Formula; Space group; System; Functional; Remark; Result
CuN2P; I-42d; Bi_P defect, 1 in 8; r²SCAN+rVV10; -; energy of substitution 5.93 eV
SnZrBr6; R-3; -; HSE06; -; computed energy band gap 2.57 eV
Au3SSe3Ta; R3m; -; HSE06; -; ΔHf -0.43 eV atom⁻¹
AlMn2Ti; Fm-3m; -; r2SCAN; doubtful; "density of states N(E) averaged over approximately EF ± 0.4 eV 0.612 states/eV per atom; spin polarisation of the electronic states near the Fermi level -12.84 %; largest on-site spin moment 2.454 μ_B"